Calculated properties

HSE06 run on BaIr2In5 [Immm], (100) surface, 8.7 Å film (remark: doubtful: it includes the strain energy of another functional's geometry) finished: surface formation energy = 0.9 J/m^2
r2SCAN run on HfZr2N (11-20) [R-3m], thickness t = 4.8 Å finished: surface formation energy = 2.0 J/m^2
PBEsol run on ScMn4P2 [P42/mnm], (001) surface, 9.1 Å film (remark: doubtful) finished: surface formation energy = 3.0 J/m^2
PBEsol run on Nb3W2Mo4 (10-10) [P-3m1], thickness t = 3.9 Å finished: surface formation energy = 3.3 J/m^2